The H_i–V_Al center in wurtzite AlN (charge 0, Cs symmetry, atom: the defect's H, with 1 N as neighbours) was studied in r2SCAN meta-GGA (remark: the ground state's spin is unsure), where its distance H···N (to the nearest acceptor that the N-H faces) equals 2.51 Å, its distance N···N (to the nearest acceptor that the N-H faces) equals 3.27 Å and its angle N-H···N (to the nearest acceptor that the N-H faces) equals 131 degrees. Within DFT (PBEsol), the H_i–N_B center in h-BN (P6_3/mmc) (experimental lattice constants, q = +1, C_3v point group) is found to have a distance H···N (to the nearest acceptor that the defect's H faces) of 1.783 Å and a bond length N-H (at the defect) of 1.075 Å.